α-SiO₂ (quartz) (10-10) with 7.6 vicinal Si–OH per nm², etch step (*O)2Si(OH)2 + H2O(g) → (*O)Si(OH)3 + *OH (H2O breaking the Si-O back bond; once the site has reacted with 1 H2O), periodic slab with a lateral area of 1.31 nm²
functional: HSE06-D3(BJ)//r2SCAN+rVV10 with a CCSD(T) cluster correction
remark: r2SCAN+rVV10 missed its lab check on barriers; a higher saddle may lie on the way
activation barrier (from the adsorbed state): 1.94 eV
transition-state energy (relative to the separated reactants): 1.31 eV
reverse barrier: 1.22 eV